DFT results

- InGa6P3Sb4 (space group Cm), neutral antimony-on-gallium antisite (SbGa) (site 1 of 6), 42-atom supercell, referenced to the pure elements: r2SCAN+SOC (remark: doubtful: it includes the strain energy of another functional's geometry) energy of formation 1.68 eV
- Sc2GaAl2N5 (space group Imm2), neutral gallium interstitial (Ga_i), 50-atom supercell, referenced to the pure elements: r2SCAN energy of formation 6.64 eV
- Sc6PTe3Se2 (space group C2/m), neutral vacant tellurium site (VTe) (site 1 of 2), 36-atom supercell, referenced to the pure elements: r2SCAN+SOC (remark: doubtful: it includes the strain energy of another functional's geometry) energy of formation 3.68 eV
- ordered Sn0.5Ge0.25Si0.25 (space group P6_3mc), neutral silicon-on-tin antisite (SiSn) (next to 1 Si and 3 Sn), 32-atom supercell, referenced to the pure elements: PET-MAD-S 1.6 (machine-learned potential) energy of formation -0.12 eV
- Ag2Cu7 (space group C2/m), neutral vacant copper site (VCu) (next to 3 Ag and 9 Cu), 27-atom cell, Ag-rich growth conditions: HSE06 (remark: doubtful: it includes the strain energy of another functional's geometry) energy of formation 0.97 eV
- SnGe2Si3N8 (space group R3m), neutral vacant silicon site (VSi), 28-atom supercell, referenced to the pure elements: PET-OMAD-S+D3(BJ) (machine-learned potential) energy of formation 10.55 eV
- ScIn4GaN6 (space group Cm), neutral Sc-on-In antisite (site 3 of 4), 36-atom cell, from the pure elements: r2SCAN energy of formation -3.63 eV
- Cr8Ru (space group I4/mmm), neutral carbon at an interstitial site (C_i), 27-atom cell, Ru-rich growth conditions: MACE-MPA-0 (machine-learned potential) energy of formation 0.94 eV
- Mg11YCu (space group C2/m), neutral yttrium-on-copper antisite (YCu), 52-atom supercell, referenced to the pure elements: HSE06 (remark: doubtful: it includes the strain energy of another functional's geometry) energy of formation 1.03 eV
- Al6P4AsSb (space group Pm), neutral arsenic interstitial (As_i), 48-atom supercell, referenced to the pure elements: r2SCAN+rVV10 (remark: doubtful: it includes the strain energy of another functional's geometry) energy of formation 3.21 eV
- Al6P2As3Sb (space group Pmm2), neutral As vacancy (site 2 of 3), 24-atom cell, from the pure elements: HSE06 (remark: doubtful: it includes the strain energy of another functional's geometry) energy of formation 4.37 eV
- LaOH (space group F-43m), neutral lithium at an interstitial site (Li_i), 24-atom supercell, referenced to the pure elements: r2SCAN energy of formation 1.52 eV
- Mo4S4Se3Te (space group Cm), neutral tellurium interstitial (Te_i), 24-atom supercell, referenced to the pure elements: MS-PBEl (remark: doubtful: it includes the strain energy of another functional's geometry) energy of formation 3.29 eV
- ordered GaP0.75Sb0.25 (space group R3m), neutral gallium-on-phosphorus antisite (GaP) (site 2 of 3), 32-atom supercell, referenced to the pure elements: r2SCAN (remark: doubtful) energy of formation 2.12 eV
- Mg3NbCo8 (space group P3m1), neutral Mg vacancy (next to 12 Co, 1 Mg and 3 Nb), 36-atom cell, from the pure elements: r2SCAN+rVV10 (remark: doubtful: it includes the strain energy of another functional's geometry) energy of formation 2.27 eV
- Ca2MnPd7P3 (space group I-4m2), neutral phosphorus interstitial (P_i), 26-atom supercell, referenced to the pure elements: r2SCAN (remark: doubtful: it includes the strain energy of another functional's geometry) energy of formation 1.00 eV